Calculated properties

According to r²SCAN+U, Sr12Co6GeSi11O42 (P1) has a bulk modulus of 95 GPa. At the r²SCAN level, the (1 0 3) surface plane of ordered Mg0.5Zn0.5SnAs2 (I-4) shows an E_surf of 0.73 J m-2. According to r²SCAN+rVV10, CdC4N2H10Cl4F6 (C2/c) has an E_form of -1.01 eV/atom. According to RPBE, YMgCu4 (F-43m) has a hydrogen adsorption energy calculated with the RPBE functional of -0.381 eV, a DFT-RPBE CO adsorption energy of -1.36 eV and a DFT-RPBE adsorption energy of atomic hydrogen minus that of CO of 0.98 eV. According to r²SCAN+rVV10, the (1 1 0) surface plane of Ag2HgSnTe2S2 (C2) has an E_surf of 0.40 J m-2. According to the study of a defect (r²SCAN, against HSE06's band edges), the carbon interstitial (C(i)) in monoclinic Cu2GeS3 has a ΔEf of the defect at midgap under optimal growth conditions for its formation of 4.04 eV and an interstitial formation energy at mid-gap (elemental reference) of 4.04 eV. According to r²SCAN, CdPdO2 (Pmna) has a rigidity modulus of 22 GPa and a modulus of elasticity of 63 GPa. According to r²SCAN, CaYHfCu4Ge4 (Imm2) has a mean energy for a set of vacant lattice sites of 1.39 eV.